DFT results

crystal  system  method  remark  N 1s EB(defective) − EB(pristine) in the initial-state picture for an atom 2.3 Å from the defect centre [eV]  ΔEB(N 1s) relative to the perfect crystal (initial state, mean of 2 atoms 2.4 Å from the defect centre) [eV]  N 1s EB(defective) − EB(pristine) in the initial-state picture for an atom 2.5 Å from the defect centre [eV]  ΔEB(N 1s) relative to the perfect crystal (initial state, mean of 2 atoms 2.9 Å from the defect centre) [eV]  ΔEB(N 1s) relative to the perfect crystal (initial state, mean of 2 atoms 3.1 Å from the defect centre) [eV]  ΔEB(N 1s) relative to the perfect crystal (initial state, mean of 2 atoms 3.4 Å from the defect centre) [eV]
β-silicon nitride  Hf-vacancy pair (Hf_Si–V_N), +1 charge state, on the 3-fold coordinated N site (N–Si = 1.73 Å)  r²SCAN  such values missed their lab check  0.24  0.04  1.49  0.98  0.77  0.78